Computed values

K2Pd3P2 (P21/c) by r²SCAN -> bulk elastic modulus 56 GPa